When a shorted FeCAP made of (001)-oriented Pca21 Hf0.5Zr0.5O2 and (0001)-oriented, molybdenum-terminated MoN electrodes (idealized single-domain stack with sharp interfaces, ordered alloy film of 8 cation planes, its in-plane lattice imposed on MoN (NiAs prototype), polarization taken as the change from cubic fluorite) is calculated with PBEsol on r2SCAN+rVV10 geometries (remark: not checked against measurements; the electrode is strained by up to 8.1%), the out-of-plane electric field Ez inside the film (negative if antiparallel to P) is 5.2 MV/cm.
We ran TASK on r2SCAN+rVV10 geometries on a short-circuited Ta(110)/Hf0.5Zr0.5O2(001)/Ta(110) capacitor with a polar Pca2_1 film (8 cation layers thick, ordered alloy, bcc Ta strained to match the film, abrupt interfaces, single domain, polarization referenced to cubic fluorite) (remark: not checked against measurements) and found that its out-of-plane electric field Ez inside the film (negative if antiparallel to P) is 3.6 MV/cm.
We ran LDA on r2SCAN+rVV10 geometries on the ZrB2(0001)/w-Ga0.67Sc0.33N(0001)/ZrB2(0001) junction in short circuit with B termination of both electrodes (t = 8 cation layers, ordered zigzag chains of minority cations, ZrB2 (AlB2 type) strained to film, monodomain, abrupt interfaces) (remark: not checked against measurements) and found that its out-of-plane electric field Ez inside the film (negative if antiparallel to P) is 4.7 MV/cm.
We ran LDA on r2SCAN+rVV10 geometries on a shorted capacitor of polar (Pca21) ZrO2 (001) between Rh(111) electrodes (8 cation planes thick, fcc Rh strained to fit the film, abrupt single-domain model, polarization counted from cubic fluorite) (remark: not checked against measurements) and found that its out-of-plane electric field Ez inside the film (negative if antiparallel to P) is 3.7 MV/cm.
We ran LDA on r2SCAN+rVV10 geometries on a shorted FeCAP made of (001)-oriented Pca21 HfO2 and (111)-oriented, nitrogen-terminated TaN electrodes (tFE = 8 cation layers, B1-TaN strained to the FE lattice, abrupt monodomain model, P vs. cubic fluorite) (remark: not checked against measurements; an electrode reconstructed) and found that its out-of-plane electric field Ez inside the film (negative if antiparallel to P) is 10.9 MV/cm.
We ran LDA on r2SCAN+rVV10 geometries on a slab of Pca2_1 Hf0.5Zr0.5O2(001) in contact on both sides with the (001) surface of short-circuited rhodium electrodes (idealized single-domain stack with sharp interfaces, ordered alloy film of 8 cation planes, its in-plane lattice imposed on cubic close-packed Rh, polarization taken as the change from cubic fluorite) (remark: not checked against measurements; the electrode is strained by up to 6.2%; an electrode reconstructed) and found that its out-of-plane electric field Ez inside the film (negative if antiparallel to P) is 3.7 MV/cm.
When a short-circuited Mo(110)/Hf0.5Zr0.5O2(001)/Mo(110) capacitor with a polar Pca2_1 film (8 cation planes thick, ordered alloy, bcc Mo strained to the oxide's in-plane lattice, abrupt single-domain model, P relative to fluorite (cubic), top Mo electrode with its interface plane replaced by Ru, P toward the top interface) is calculated with TASK on r2SCAN+rVV10 geometries (remark: not checked against measurements; an electrode reconstructed), the out-of-plane electric field Ez inside the film (negative if antiparallel to P) is 5.3 MV/cm.
When a short-circuited RuAl(110)/Hf0.5Zr0.5O2(001)/RuAl(110) capacitor with a ferroelectric Pca2_1 film (8 cation planes thick, ordered alloy, CsCl-type RuAl strained to fit the film, abrupt single-domain model, polarization counted from cubic fluorite, with 1/2 O removed and 1/2 F added for each outermost cation at its top interface, polarized away from the top interface) is calculated with LDA on r2SCAN+rVV10 geometries (remark: not checked against measurements), the out-of-plane electric field Ez inside the film (negative if antiparallel to P) is 0.9 MV/cm.
When a tetragonal P4mm PbZr0.5Ti0.5O3(001) ferroelectric capacitor with Ir(001) electrodes under short-circuit boundary conditions (17 cation planes thick, ending in PbO, ordered alloy, fcc Ir strained to fit the film, abrupt single-domain model) is calculated with LDA on r2SCAN+rVV10 geometries (remark: not checked against measurements), the out-of-plane electric field Ez inside the film (negative if antiparallel to P) is 0.1 MV/cm.
We ran LDA on r2SCAN+rVV10 geometries on tetragonal-phase (P4mm) PbTiO3(001) with RuO2-terminated SrRuO3(001) top and bottom contacts shorted together (17 cation planes, terminated by PbO, cubic perovskite SrRuO3 electrode lattice-matched to the film by strain, abrupt single-domain supercell, the film's outermost cations at the top interface exchanged entirely for La, polarized away from that La-substituted interface) (remark: not checked against measurements; sensitive to spin; carriers spilled into the film in r2SCAN+rVV10, so barriers and fields reflect a pinned band edge, not the interface) and found that its out-of-plane electric field Ez inside the film (negative if antiparallel to P) is -1.8 MV/cm.
When a shorted thin-film capacitor of wurtzite-structured ZnO(0001) with V-terminated VN(111) as top and bottom electrodes (8-cation-layer monodomain film, rock-salt VN electrodes strained to match it) is calculated with LDA on r2SCAN+rVV10 geometries (remark: not checked against measurements; an electrode reconstructed; an interface reacted; carriers spilled into the film in r2SCAN+rVV10, so barriers and fields reflect a pinned band edge, not the interface), the out-of-plane electric field Ez inside the film (negative if antiparallel to P) is 5.3 MV/cm.
We ran LDA on r2SCAN+rVV10 geometries on a short-circuited capacitor of tetragonal P4mm PbZr0.5Ti0.5O3(001) with Rh-terminated RhAl(001) electrodes (16 cation planes thick, ending in (Zr,Ti)O2 below and PbO above, ordered alloy, CsCl-type RhAl strained to fit the film, abrupt single-domain model, polarized away from the top interface) (remark: not checked against measurements; the electrode is strained by up to 5.2%; a band edge is near the Fermi level in r2SCAN+rVV10, so carriers may spill into the film) and found that its out-of-plane electric field Ez inside the film (negative if antiparallel to P) is -4.8 MV/cm.
When a shorted capacitor of polar (Pca21) HfO2 (111) between V(111) electrodes (6 cation planes thick, bcc V strained to fit the film, abrupt single-domain model, polarization counted from cubic fluorite) is calculated with LDA on r2SCAN+rVV10 geometries (remark: not checked against measurements; an electrode reconstructed), the out-of-plane electric field Ez inside the film (negative if antiparallel to P) is 1.0 MV/cm.
We ran r2SCAN+rVV10 on a shorted thin-film capacitor of wurtzite-structured Al0.67Sc0.33N(0001) with Ti-terminated TiN(111) as top and bottom electrodes (8 cation planes thick, ordered alloy with zigzag chains of the rarer cation, rock-salt TiN strained to fit the film, abrupt single-domain model, with 1/3 N removed and 1/3 O added for each outermost cation at its top interface, polarized toward the top interface) (remark: not checked against measurements; the electrode is strained by up to 5.6%) and found that its out-of-plane electric field Ez inside the film (negative if antiparallel to P) is 0.9 MV/cm.
We ran RPBE on r2SCAN+rVV10 geometries on a shorted capacitor of tetragonal (P4mm) PbZr0.5Ti0.5O3 (001) between Rh(001) electrodes (17 cation planes thick, ending in (Zr,Ti)O2, ordered alloy, fcc Rh strained to fit the film, abrupt single-domain model) (remark: not checked against measurements; the electrode is strained by up to 6.0%) and found that its out-of-plane electric field Ez inside the film (negative if antiparallel to P) is -2.7 MV/cm.
When a wurtzite Al0.67Sc0.33N(0001) capacitor with short-circuited Mo(110) electrodes (8 cation planes thick, ordered alloy with zigzag chains of the rarer cation, bcc Mo strained to fit the film, abrupt single-domain model, with Pt in place of the metal of the electrode's first plane at its top interface, polarized toward the top interface) is calculated with LDA on r2SCAN+rVV10 geometries (remark: not checked against measurements; an electrode reconstructed), the out-of-plane electric field Ez inside the film (negative if antiparallel to P) is 3.0 MV/cm.
We ran LDA on r2SCAN+rVV10 geometries on a shorted thin-film capacitor of wurtzite-structured Al0.86B0.14N(0001) with Nb-terminated NbN(111) as top and bottom electrodes (8 cation layers thick, ordered alloy with zigzag minority-cation chains, rock-salt NbN strained to match the film, single domain) (remark: not checked against measurements; an electrode reconstructed; an interface reacted) and found that its out-of-plane electric field Ez inside the film (negative if antiparallel to P) is 2.3 MV/cm.
We ran LDA on r2SCAN+rVV10 geometries on a shorted capacitor of polar (Pca21) Hf0.5Zr0.5O2 (001) on Ti-ended TiN(111) and under Au(111) (8 cation planes thick, ordered alloy, rock-salt TiN and fcc Au strained to fit the film, abrupt single-domain model, polarization counted from cubic fluorite, polarized toward the top interface) (remark: not checked against measurements; an electrode reconstructed) and found that its out-of-plane electric field Ez inside the film (negative if antiparallel to P) is 11.7 MV/cm.